Q: What does PBEsol give for orthorhombic GaGe₂Ir (Cmcm)?
A: The B0 is 141 GPa.

Task: estimate the SevenNet-0 (machine-learned potential) result for Ta5Nb4Pd (P4/mmm).
Answer: B0 194 GPa

Task: estimate the SevenNet-l3i5 (machine-learned potential) result for monoclinic Co₄MnPd (P2/m).
Answer: B0 122 GPa

Q: What does Stillinger-Weber (force field) give for HgZn4Te5 (R3m)?
A: The B0 is 50 GPa.

Task: estimate the r2SCAN result for orthorhombic PbRb₄SnZn₂ (Amm2).
Answer: B0 14 GPa

Q: What does Stillinger-Weber (force field) give for orthorhombic Cd₄HgS₃Se₂ (Imm2)?
A: The B0 is 59 GPa.

Task: estimate the PBEsol result for cubic Cr₄MoSc (F-43m).
Answer: B0 220 GPa

Task: estimate the PET-MAD-S 1.6 (machine-learned potential) result for orthorhombic IrRuSe₆Y₈ (Immm).
Answer: B0 61 GPa

Task: estimate the PET-OMat-S (machine-learned potential) result for tetragonal AgAlS₄Zn₂ (I-42m).
Answer: B0 67 GPa

Q: What does PBEsol give for tetragonal Co₄Mn (I4/m) (remark: doubtful)?
A: The B0 is 202 GPa.

Task: estimate the SevenNet-0 (machine-learned potential) result for hexagonal N₃Nb₂Ti (P-6m2).
Answer: B0 328 GPa

Q: What does r2SCAN give for rhombohedral AsCuK₂PRb₃ (R3m)?
A: The B0 is 20 GPa.

Q: What does PET-OMAD-S (machine-learned potential) give for tetragonal Sb₂Ti₅Zn (I4/mcm)?
A: The B0 is 118 GPa.

Q: What does PBEsol give for tetragonal Ac₄Br₃ClO₄ (I4mm)?
A: The B0 is 63 GPa.

Q: What does MACE-MPA-0+D3(BJ) (machine-learned potential) give for tetragonal N₂NbO₄Sr₂Ta (I4)?
A: The B0 is 158 GPa.

Q: What does MACE-MPA-0 (machine-learned potential) give for MgIrSn (P4/nmm)?
A: The B0 is 80 GPa.

Task: estimate the MACE-MPA-0 (machine-learned potential) result for RhCoZnSn (F-43m).
Answer: B0 159 GPa

Q: What does PBEsol give for triclinic Co₄Ir₆MoRu (P-1)?
A: The B0 is 314 GPa.

Q: What does Stillinger-Weber (force field) give for Zn4STe2Se (Pm)?
A: The B0 is 80 GPa.

Task: estimate the PET-OMat-S (machine-learned potential) result for tetragonal CuInPd₂ (I4/mmm).
Answer: B0 135 GPa

Q: What does EAM (force field) give for tetragonal AlCu₂Pt (I-4m2)?
A: The B0 is 128 GPa.

Task: estimate the SevenNet-l3i5 (machine-learned potential) result for t-hafnium dioxide.
Answer: B0 174 GPa
As measured, HfO2 (PbCl2 type, Pnma) has a bulk modulus of 340 GPa.

Q: What does PBEsol give for tetragonal As₄GaIn₄N (I-4)?
A: The B0 is 69 GPa.

Task: estimate the SevenNet-0 (machine-learned potential) result for cubic ordered Fe₃Si₀.₇₅Ge₀.₂₅ (Pm-3m).
Answer: B0 177 GPa